With r2SCAN, we obtain for AuCu3-type PuPd3 [No. 221] a ρ of 13.2 g/cm³. Calculations on ZnN2H4Te [P21] with r²SCAN+rVV10 (remark: elastically unstable) yield a ρ of 3.66 g/cm³.